Formula, Symmetry, System, Functional, Remark, Result
In3Al2As3Sb2, R3m, "+3% biaxial strain in the (10-10) plane, other dimensions held", r²SCAN, -, mean distance to the nearest neighbour 2.647 Å; shortest distance from As to its first shell of neighbours 2.508 Å; longest distance from As to its first shell of neighbours 2.724 Å
Cu1 S1 Sb1, #62, on the lattice of CuSbSe, r²SCAN, -, mean distance to the nearest neighbour 2.397 Å; mean distance from the S site to its 4 nearest neighbours 2.416 Å
Au2 Br5 I3 Tl2, #1, "+3% biaxial strain in the (001) plane, other dimensions held", r²SCAN+rVV10, -, mean distance to the nearest neighbour 2.668 Å; shortest distance from Tl to its first shell of neighbours 3.407 Å; longest distance from Tl to its first shell of neighbours 4.325 Å
Ge1 Hf2 Nb2 Si1, #99, on the lattice of Nb2Ti2GeSi, r²SCAN, -, mean distance to the nearest neighbour 2.577 Å; mean distance from the Hf site to its 8 nearest neighbours 2.643 Å
Au2 Ba1 Sn2, #139, +4.5% shear strain between [110] and [001], r²SCAN, -, mean distance to the nearest neighbour 2.959 Å; shortest distance from Sn to its first shell of neighbours 2.803 Å; longest distance from Sn to its first shell of neighbours 2.846 Å
As2 Ca1 O6, #12, -, GGA-PBEsol, doubtful, mean distance to the nearest neighbour 1.748 Å; lattice constant a 10.91 Å; lattice constant c 6.494 Å; β of the conventional cell 103.0 °
As1 Ga2 In3 P4, #44, "-1.5% biaxial strain in the (001) plane, other dimensions held", HSE06, -, mean distance to the nearest neighbour 2.441 Å; shortest distance from In to its first shell of neighbours 2.512 Å; longest distance from In to its first shell of neighbours 2.580 Å
Mg1 Se1 Te2 Zn2, #44, on the lattice of CdZn2SeTe2, r²SCAN, -, mean distance to the nearest neighbour 2.564 Å; mean distance from the Mg site to its 4 nearest neighbours 2.711 Å
O7 Sb2 Zn2, #15, on the lattice of Zn2V2O7, r²SCAN, -, mean distance to the nearest neighbour 1.876 Å; mean distance from the Sb site to its 4 nearest neighbours 1.879 Å
altaite (PbTe), -, "+3.6% uniaxial strain along [111], other dimensions held", r²SCAN, -, mean distance to the nearest neighbour 3.307 Å; shortest distance from Pb to its first shell of neighbours 3.307 Å; longest distance from Pb to its first shell of neighbours 3.307 Å
Al1 Sb1, #136, on the lattice of GaSb, HSE06, -, mean distance to the nearest neighbour 2.648 Å; mean distance from the Al site to its 4 nearest neighbours 2.666 Å
O3 W1, #113, -, HSE06, doubtful: two programs disagree under PBEsol, mean distance to the nearest neighbour 1.772 Å; shortest distance from O to its first shell of neighbours 1.747 Å
Cu1 Ga1 O6 Sn2, #146, on the lattice of CuAlSn2O6, r²SCAN, -, mean distance to the nearest neighbour 1.984 Å; mean distance from the Ga site to its 6 nearest neighbours 1.999 Å
Al1 Cu4 Zn1, #12, "+1.5% biaxial strain in the (100) plane, other dimensions held", GGA-PBEsol, -, mean distance to the nearest neighbour 2.572 Å; shortest distance from Zn to its first shell of neighbours 2.577 Å; longest distance from Zn to its first shell of neighbours 2.706 Å
Ag1 Ga1 Te2, #156, on the lattice of InGaTe2, r²SCAN+rVV10, -, mean distance to the nearest neighbour 2.629 Å; mean distance from the Ag site to its 4 nearest neighbours 2.705 Å
Ca1 Cs1 I3, #63, on the lattice of CsPbI3, r²SCAN, -, mean distance to the nearest neighbour 3.346 Å; mean distance from the Ca site to its 6 nearest neighbours 3.199 Å
BSi2Sb, I-42d, on the lattice of BSi2As, r²SCAN, -, mean distance to the nearest neighbour 2.093 Å; mean distance from the Sb site to its 4 nearest neighbours 2.493 Å
Zr6Al2GaC3, C2/m, "-3% biaxial strain in the (001) plane, other dimensions held", r²SCAN, -, mean distance to the nearest neighbour 2.436 Å; shortest distance from Zr to its first shell of neighbours 2.260 Å; longest distance from Zr to its first shell of neighbours 2.269 Å
antiperovskite Sr3PbO, Pm-3m, "+2% biaxial strain in the (110) plane, other dimensions held", r²SCAN, -, mean distance to the nearest neighbour 2.824 Å; shortest distance from Pb to its first shell of neighbours 3.654 Å; longest distance from Pb to its first shell of neighbours 3.727 Å
Cd1 O5 Si1 Sn1, #15, "-2.4% uniaxial strain along [001], other dimensions held", r²SCAN, -, mean distance to the nearest neighbour 1.776 Å; shortest distance from Cd to its first shell of neighbours 2.130 Å; longest distance from Cd to its first shell of neighbours 2.452 Å
CdGaAlSe3Te, P1, on the lattice of CdInAlSe3Te, r²SCAN, -, mean distance to the nearest neighbour 2.500 Å; mean distance from the Ga site to its 4 nearest neighbours 2.503 Å
δ-Al3Ni2, -, +1.5% shear strain between [0001] and [11-20], r²SCAN, -, mean distance to the nearest neighbour 2.416 Å; shortest distance from Ni to its first shell of neighbours 2.413 Å; longest distance from Ni to its first shell of neighbours 2.725 Å
S5 Se1 Ti3, #8, on the lattice of Hf3S5Se, r²SCAN+D3(BJ), -, mean distance to the nearest neighbour 2.455 Å; mean distance from the Ti site to its 6 nearest neighbours 2.497 Å
TaCo2P2, P-3m1, on the lattice of ZrCo2P2, r²SCAN, -, mean distance to the nearest neighbour 2.274 Å; mean distance from the Ta site to its 6 nearest neighbours 2.645 Å
ZnIn2GeO6, P-3m1, on the lattice of ZnGa2GeO6, r²SCAN+D3(BJ), -, mean distance to the nearest neighbour 1.977 Å; mean distance from the In site to its 4 nearest neighbours 1.994 Å
Co2 Pb2 Sr1, #139, on the lattice of SrCo2Sn2, r²SCAN, -, mean distance to the nearest neighbour 2.693 Å; mean distance from the Pb site to its 4 nearest neighbours 2.518 Å
Ag1 Ca1 In1, #139, on the lattice of CaMgIn, r²SCAN, -, mean distance to the nearest neighbour 3.036 Å; mean distance from the Ag site to its 8 nearest neighbours 3.054 Å
SrCaNI, R3m, on the lattice of SrCaNBr, r²SCAN, -, mean distance to the nearest neighbour 2.666 Å; mean distance from the I site to its 6 nearest neighbours 3.214 Å
Hf1 O8 Sn3, #12, on the lattice of Sn3GeO8, r²SCAN, -, mean distance to the nearest neighbour 2.009 Å; mean distance from the Hf site to its 6 nearest neighbours 2.041 Å
Al5 Ti1, #12, on the lattice of NiAl5, r²SCAN, -, mean distance to the nearest neighbour 2.722 Å; mean distance from the Ti site to its 12 nearest neighbours 2.733 Å
Cd2 Se3 Zn1, #156, on the lattice of Cd2ZnS3, r²SCAN, -, mean distance to the nearest neighbour 2.445 Å; mean distance from the Se site to its 4 nearest neighbours 2.480 Å
SrSe2, C2/m, -, GGA-PBEsol, "doubtful: the k-mesh, or the interpolation on it, may be too coarse", mean distance to the nearest neighbour 2.760 Å